First-principles data

[LAK on r2SCAN geometries] amorphous InGaZnO4 (cooled at 3 K/ps), O atom (bonded to 2 Ga and 1 Zn; 2.70 Å from the defect) at interstitial H (charge +1; as a hydroxyl; nearest metals Zn at 2.4 Å, Zn at 2.5 Å, In at 2.7 Å, Ga at 2.7 Å and Zn at 2.8 Å) (remark: such values missed their lab check; a learned potential made the glass; includes a lasting rearrangement of the glass): ¹⁷O C_Q = 5.25 MHz
[LAK on r2SCAN geometries] amorphous In-Zn-O with In:Zn = 1:1, O atom (bonded to 3 In and 1 Zn; 3.82 Å from the defect) at interstitial H (charge +1; as a hydroxyl; nearest metals In at 2.3 Å, Zn at 2.5 Å, In at 2.6 Å, In at 2.6 Å and In at 2.9 Å) (remark: such values missed their lab check; a learned potential made the glass): ¹⁷O C_Q = 2.11 MHz
[r2SCAN with semicore states] amorphous In2O3, O atom (bonded to 4 In at 2.12 to 2.40 Å), defect-free, quenched sample 4 (remark: such values missed their lab check; a learned potential made the glass): ¹⁷O C_Q = 3.48 MHz
[LAK on r2SCAN geometries] amorphous In-Ga-Zn-O (In:Ga:Zn = 5:1:6), O atom (bonded to 3 In and 1 Zn at 2.06 to 2.32 Å), undefected host, quenched structure no. 4 (remark: such values missed their lab check; a learned potential made the glass): ¹⁷O C_Q = -2.89 MHz
[HSE06 on r2SCAN geometries] amorphous In-Ga-Zn-O (In:Ga:Zn = 3:2:1), O atom (bonded to 2 In and 1 Ga; 2.84 Å from the defect) at interstitial H (charge -1; as H on metal; nearest metals Ga at 1.6 Å, In at 2.5 Å, In at 2.7 Å, Ga at 3.2 Å and Ga at 3.3 Å) (remark: such values missed their lab check; a learned potential made the glass; usually not the lowest form at this charge; includes a lasting rearrangement of the glass): ¹⁷O C_Q = 3.76 MHz
[LAK on r2SCAN geometries] Ga2O3 with an amorphous structure, O atom (bonded to 3 Ga; 3.43 Å from the defect) at interstitial H (charge +1; as a hydroxyl; nearest metals Ga at 2.3 Å, Ga at 2.4 Å, Ga at 2.4 Å, Ga at 2.8 Å and Ga at 3.0 Å) (remark: such values missed their lab check; a learned potential made the glass): ¹⁷O C_Q = 4.02 MHz
[HSE06 on r2SCAN geometries] amorphous In-Ga-Zn-O (In:Ga:Zn = 2:2:1), O atom (bonded to 3 In and 1 Zn; to 3 In without the defect; 3.36 Å from the defect) at interstitial H (charge -1; as a hydroxyl; nearest metals Zn at 2.4 Å, Zn at 2.5 Å, In at 2.8 Å, In at 2.9 Å and In at 2.9 Å) (remark: such values missed their lab check; a learned potential made the glass; metals trap two of the electrons, and in HSE06 such forms are almost never as stable as charge +1; includes a lasting rearrangement of the glass): ¹⁷O C_Q = 3.13 MHz
[r2SCAN] amorphous In-Zn-O with In:Zn = 5:1, O atom (bonded to 3 In and 1 Zn; 3.82 Å from the defect) at interstitial H (charge -1; as a hydroxyl; nearest metals Zn at 2.1 Å, In at 2.5 Å, In at 2.5 Å, In at 2.6 Å and In at 3.2 Å) (remark: such values missed their lab check; a learned potential made the glass; it may ionize in a larger cell; metals trap two of the electrons, and in HSE06 such forms are almost never as stable as charge +1): ¹⁷O C_Q = 3.65 MHz, electric-field-gradient (EFG) asymmetry η = 0.77